Calculated properties

crystal & symmetry & theory & calculated band gap [eV] \\
\hline
FrRb$_2$TaTe$_4$ & I$\bar{4}$2m, #121 & HSE06 & 2.10 \\